[r2SCAN-D4//ωB97X-D3(BJ)] gas-phase dissociative electron attachment e⁻ + NiF(dmap) → NiF + dmap⁻, dmap: 1-dimethylamino-2-propoxo (remark: not checked against measurements; an electronic state is unsure): thermochemical reaction threshold ΔE(0 K) = 3.11 eV
[CCSD(T)//ωB97X-D3(BJ)] O⁺ fragment ion production via e⁻ + TeOCl2 → TeCl2 + O⁺ + 2e⁻ in the gas phase (remark: not checked against measurements): thermochemical reaction threshold ΔE(0 K) = 17.27 eV
[CCSD(T)//ωB97X-D3(BJ)] O⁺ fragment ion production via e⁻ + IrOBr → IrBr + O⁺ + 2e⁻ in the gas phase (remark: not checked against measurements; a large triples correction; spin-contaminated): thermochemical reaction threshold ΔE(0 K) = 18.85 eV
[PBE0-D3(BJ)//ωB97X-D3(BJ)] gas-phase dissociative ionization e⁻ + Ir(Me-amd)(CO)2 → Ir(CO)2⁺ + Me-amd + 2 e⁻, Me-amd: N,N'-dimethylacetamidinato (remark: not checked against measurements; a ground state's spin is unsure): thermochemical reaction threshold ΔE(0 K) = 12.78 eV
[B2GP-PLYP-D3(BJ)//ωB97X-D3(BJ)] the gas-phase dissociative electron attachment e⁻ + WCl5(C2H4) → WCl5⁻ + C2H4 (remark: not checked against measurements): thermochemical reaction threshold ΔE(0 K) = -2.87 eV
[r2SCAN-D4//ωB97X-D3(BJ)] the gas-phase dissociative electron attachment e⁻ + Ir(NMe2)2 → Ir(NMe2) + NMe2⁻ (remark: not checked against measurements): thermochemical reaction threshold ΔE(0 K) = 3.03 eV
[PBE0-D3(BJ)//ωB97X-D3(BJ)] gas-phase ion-pair formation e⁻ + MoCp2(OH)2 → MoCp(OH)2⁺ + Cp⁻ + e⁻ (remark: not checked against measurements; a ground state's spin is unsure): thermochemical reaction threshold ΔE(0 K) = 6.91 eV
[ωB97M-V//ωB97X-D3(BJ)] gas-phase dissociative attachment (e + GaCl3(C2H4) → Cl + GaCl2(C2H4)⁻, anion made up of weakly associated fragments) (remark: not checked against measurements): thermochemical reaction threshold ΔE(0 K) = 1.30 eV
[PBE0-D3(BJ)//ωB97X-D3(BJ)] gas-phase electron–TaF3 collision process yielding the TaF2⁺ fragment ion, a neutral F atom and 2 free electrons (remark: not checked against measurements): thermochemical reaction threshold ΔE(0 K) = 14.42 eV
[ωB97M-V//ωB97X-D3(BJ)] F⁺ fragment ion production via e⁻ + ZrFCl → ZrCl + F⁺ + 2e⁻ in the gas phase (remark: not checked against measurements; a ground state's spin is unsure): thermochemical reaction threshold ΔE(0 K) = 24.26 eV
[r2SCAN-D4//ωB97X-D3(BJ)] gas-phase electron-impact dissociative ionization Al(SiH3)3 + e⁻ → SiH3⁺ + Al(SiH3)2 + 2e⁻ (remark: not checked against measurements): thermochemical reaction threshold ΔE(0 K) = 11.00 eV
[CCSD(T)//ωB97X-D3(BJ)] the gas-phase dissociative ionization e⁻ + V(vinyl)Cl3 → VCl3 + C2H3⁺ + 2 e⁻ (remark: not checked against measurements; some of this molecule's thresholds have a large triples correction): thermochemical reaction threshold ΔE(0 K) = 10.95 eV
[CCSD(T)//ωB97X-D3(BJ)] H⁺ fragment ion production via e⁻ + GaHI → GaI + H⁺ + 2e⁻ in the gas phase (remark: not checked against measurements): thermochemical reaction threshold ΔE(0 K) = 14.63 eV
[CCSD(T)//ωB97X-D3(BJ)] gas-phase dissociative electron attachment e⁻ + Mo(O)Et → MoO⁻ + C2H5 (remark: not checked against measurements; some of this molecule's thresholds have a large triples correction; a ground state's spin is unsure): thermochemical reaction threshold ΔE(0 K) = 1.50 eV
[ωB97M-V//ωB97X-D3(BJ)] the gas-phase dissociative ionization e⁻ + CrOF2 → CrF2 + O⁺ + 2 e⁻ (remark: not checked against measurements): thermochemical reaction threshold ΔE(0 K) = 18.36 eV
[ωB97M-V//ωB97X-D3(BJ)] gas-phase ion-pair formation e⁻ + ZrCl4(thf) → ZrCl3(thf)⁺ + Cl⁻ + e⁻, thf: tetrahydrofuran (remark: not checked against measurements): thermochemical reaction threshold ΔE(0 K) = 6.93 eV